Q: What does GGA-PBEsol give for monoclinic Li7 Mn5 O12 (space group P2/m) (-1% biaxial strain in the (100) plane)?
A: The density of states N(E) averaged over approximately E_F ± 0.4 eV is 0.271 states/eV per atom, the spin polarization near E_F is -97.04 %, the highest spin magnetic moment among all atomic sites is 2.166 μB, the strain energy is 1.676 meV atom⁻¹ and the average in-plane stress (σ_xx + σ_yy)/2 (tensile > 0) is -3.194 GPa.

Task: estimate the BLYP result for Sr5TaSb3O15 (space group P3m1).
Answer: computed direct band gap 1.207 eV

Task: estimate the GGA-PBEsol result for cubic P12 Zr1 (space group Fm-3m).
Answer: computed band gap E_g 0.00 eV

Task: estimate the BEEF-vdW result for orthorhombic Pd1 Si1 Zr1 (space group Pnma) (at 2 GPa).
Answer: computed band gap E_g 0.00 eV

Task: estimate the DFT-LDA result for monoclinic Ag1 Bi1 Ca2 Te4 (space group P2/m).
Answer: ΔH_f -0.81 eV/atom

Task: estimate the r²SCAN result for tetragonal Cd1 Pb1 S4 Tl2 (space group P4_2/mcm).
Answer: ΔH_f -0.34 eV/atom

Task: estimate the r²SCAN result for tetragonal Au2 In1 Sc3 (space group P4/mmm).
Answer: mean atomic volume 20.5 Å3/atom

Q: What does GGA-PBEsol give for trigonal Hg1 Mn5 Se3 Te3 (space group P3m1)?
A: The ΔH_f is -0.02 eV/atom.